Computed values

DFT-r2SCAN run on In-Ga-O in the amorphous phase (In:Ga at. ratio 1:5), In atom (with a share of the trapped electrons; neighbours O at 2.14, 2.31, 2.38, 2.38 and 2.39 Å; nearest metal Ga at 2.66 Å; 1.99 Å from the defect) at an O vacancy (charge 0; the missing O was bonded to 1 In and 2 Ga; nearest metals Ga at 1.4 Å, In at 2.0 Å, Ga at 2.7 Å, Ga at 2.9 Å and Ga at 3.3 Å) (remark: not checked against measurements; a learned potential made the glass; with the core hole its sign may differ) finished: initial-state indium 1s core-electron binding energy minus its mean value in the film without defects = 0.21 eV, In 1s BE shift (initial state only, same atom, defective minus pristine) = 0.39 eV
DFT-r2SCAN run on a-In₂O₃, In atom (bonded to 4 O; to 5 O without the defect; 2.43 Å from the defect) at an O vacancy (charge +2; the missing O was bonded to 3 In; nearest metals In at 2.3 Å, In at 2.4 Å, In at 3.3 Å, In at 3.4 Å and In at 4.0 Å) (remark: not checked against measurements; a learned potential made the glass; includes a lasting rearrangement of the glass; without the cell's charged background, about 0.2 eV higher per unit of positive charge; with the core hole its sign may differ) finished: initial-state indium 1s core-electron binding energy minus its mean value in the film without defects = 0.04 eV, In 1s BE shift (initial state only, same atom, defective minus pristine) = 0.25 eV
DFT-r2SCAN run on amorphous In-Zn oxide (In:Zn = 1:2), In atom (bonded to 5 O; to 6 O without the defect; 2.46 Å from the defect) at an O vacancy (charge +2; the missing O was bonded to 2 In and 2 Zn; nearest metals Zn at 1.9 Å, In at 1.9 Å, Zn at 2.0 Å, In at 2.5 Å and Zn at 3.0 Å) (remark: not checked against measurements; a learned potential made the glass; without the cell's charged background, about 0.2 eV higher per unit of positive charge; with the core hole its sign may differ) finished: initial-state indium 1s core-electron binding energy minus its mean value in the film without defects = 0.23 eV, In 1s BE shift (initial state only, same atom, defective minus pristine) = 0.19 eV
DFT-r2SCAN run on amorphous indium gallium zinc oxide with an atomic ratio of In:Ga:Zn = 4:1:1, In atom (neighbours O at 2.12, 2.14, 2.15, 2.17 and 2.24 Å; H at 2.07 Å; nearest metal In at 3.18 Å; 2.07 Å from the defect) at an O vacancy holding two H (charge +2; as one H on metal and a hydroxyl; the missing O was bonded to 3 In; nearest metals In at 2.1 Å, In at 2.1 Å, In at 2.2 Å, In at 3.0 Å and In at 3.5 Å) (remark: not checked against measurements; a learned potential made the glass; the structure isn't a minimum in HSE06; without the cell's charged background, about 0.2 eV higher per unit of positive charge; with the core hole its sign may differ) finished: initial-state indium 1s core-electron binding energy minus its mean value in the film without defects = 0.37 eV, In 1s BE shift (initial state only, same atom, defective minus pristine) = 0.42 eV
DFT-r2SCAN run on amorphous indium gallium zinc oxide with an atomic ratio of In:Ga:Zn = 3:2:1, In atom (bonded to 5 O and 1 H; to 6 O without the defect; 1.86 Å from the defect) at interstitial H (charge -1; as H on metal; nearest metals Zn at 1.6 Å, In at 1.9 Å, In at 2.8 Å, Ga at 3.1 Å and In at 3.4 Å) (remark: not checked against measurements; a learned potential made the glass; usually not the lowest form at this charge; includes a lasting rearrangement of the glass; without the cell's charged background, about 0.2 eV higher per unit of positive charge; with the core hole its sign may differ) finished: initial-state indium 1s core-electron binding energy minus its mean value in the film without defects = 0.16 eV, In 1s BE shift (initial state only, same atom, defective minus pristine) = 0.14 eV
DFT-r2SCAN run on amorphous indium gallium zinc oxide with an atomic ratio of In:Ga:Zn = 3:1:1, In atom (bonded to 5 O; 3.88 Å from the defect) at an O vacancy (charge 0; the missing O was bonded to 2 In and 1 Ga; nearest metals In at 1.4 Å, Ga at 1.8 Å, In at 2.9 Å, In at 3.3 Å and Zn at 3.5 Å) (remark: not checked against measurements; a learned potential made the glass; includes a lasting rearrangement of the glass; with the core hole its sign may differ) finished: initial-state indium 1s core-electron binding energy minus its mean value in the film without defects = 0.10 eV, In 1s BE shift (initial state only, same atom, defective minus pristine) = -0.06 eV
DFT-r2SCAN run on In-Zn-O in the amorphous phase (In:Zn at. ratio 2:1), In atom (bonded to 6 O; 3.76 Å from the defect) at interstitial H (charge +1; as a hydroxyl; nearest metals In at 2.6 Å, Zn at 2.6 Å, In at 2.7 Å, In at 2.7 Å and In at 3.0 Å) (remark: not checked against measurements; a learned potential made the glass; includes a lasting rearrangement of the glass; without the cell's charged background, about 0.2 eV higher per unit of positive charge; with the core hole its sign may differ) finished: initial-state indium 1s core-electron binding energy minus its mean value in the film without defects = 0.21 eV, In 1s BE shift (initial state only, same atom, defective minus pristine) = -0.15 eV
DFT-r2SCAN run on amorphous In-Ga-Zn oxide (In:Ga:Zn = 1:1:2), In atom (with a share of the trapped electrons; neighbours O at 2.15, 2.25, 2.26, 2.26 and 2.47 Å; nearest metal Zn at 2.60 Å; 4.14 Å from the defect) at interstitial H (charge -1; as a hydroxyl; nearest metals Zn at 2.5 Å, Zn at 2.5 Å, Zn at 2.7 Å, Ga at 2.8 Å and In at 3.1 Å) (remark: not checked against measurements; a learned potential made the glass; it may ionize in a larger cell; metals trap two of the electrons, and in HSE06 such forms are almost never as stable as charge +1; includes a lasting rearrangement of the glass; without the cell's charged background, about 0.2 eV higher per unit of positive charge; with the core hole its sign may differ) finished: initial-state indium 1s core-electron binding energy minus its mean value in the film without defects = -0.32 eV, In 1s BE shift (initial state only, same atom, defective minus pristine) = 0.25 eV
DFT-r2SCAN run on In-Ga-O in the amorphous phase (In:Ga at. ratio 1:1), In atom (bonded to 5 O and 1 H; to 6 O without the defect; 2.01 Å from the defect) at an O vacancy holding one H (charge -1; as H on metal; the missing O was bonded to 3 In and 1 Ga; nearest metals Ga at 1.7 Å, In at 2.0 Å, In at 2.4 Å, In at 2.7 Å and In at 2.9 Å) (remark: not checked against measurements; a learned potential made the glass; the structure isn't a minimum in HSE06; it may ionize in a larger cell; metals trap two of the electrons, and in HSE06 such forms are almost never as stable as charge +1; without the cell's charged background, about 0.2 eV higher per unit of positive charge; with the core hole its sign may differ) finished: initial-state indium 1s core-electron binding energy minus its mean value in the film without defects = 0.23 eV, In 1s BE shift (initial state only, same atom, defective minus pristine) = 0.51 eV
DFT-r2SCAN run on In-Zn-O in the amorphous phase (In:Zn at. ratio 1:5), In atom (bonded to 5 O; 3.31 Å from the defect) at an O vacancy (charge +2; the missing O was bonded to 1 In and 3 Zn; nearest metals Zn at 2.0 Å, Zn at 2.2 Å, Zn at 2.5 Å, In at 2.6 Å and In at 3.3 Å) (remark: not checked against measurements; a learned potential made the glass; without the cell's charged background, about 0.2 eV higher per unit of positive charge; with the core hole its sign may differ) finished: initial-state indium 1s core-electron binding energy minus its mean value in the film without defects = 0.21 eV, In 1s BE shift (initial state only, same atom, defective minus pristine) = 0.14 eV
DFT-r2SCAN run on amorphous indium gallium zinc oxide with an atomic ratio of In:Ga:Zn = 5:1:6, In atom (bonded to 6 O; 2.92 Å from the defect) at interstitial H (charge +1; as a hydroxyl; nearest metals Zn at 2.4 Å, Zn at 2.4 Å, In at 2.6 Å, Ga at 2.7 Å and In at 2.9 Å) (remark: not checked against measurements; a learned potential made the glass; without the cell's charged background, about 0.2 eV higher per unit of positive charge; with the core hole its sign may differ) finished: initial-state indium 1s core-electron binding energy minus its mean value in the film without defects = 0.31 eV, In 1s BE shift (initial state only, same atom, defective minus pristine) = 0.12 eV
DFT-r2SCAN run on amorphous indium gallium zinc oxide with an atomic ratio of In:Ga:Zn = 2:3:1, In atom (bonded to 4 O; to 5 O without the defect; 2.45 Å from the defect) at an O vacancy holding one H (charge +1; as H on metal; the missing O was bonded to 3 In and 1 Ga; nearest metals In at 2.3 Å, In at 2.4 Å, Ga at 2.4 Å, In at 2.5 Å and Ga at 2.8 Å) (remark: not checked against measurements; a learned potential made the glass; without the cell's charged background, about 0.2 eV higher per unit of positive charge; with the core hole its sign may differ) finished: initial-state indium 1s core-electron binding energy minus its mean value in the film without defects = 0.06 eV, In 1s BE shift (initial state only, same atom, defective minus pristine) = 0.36 eV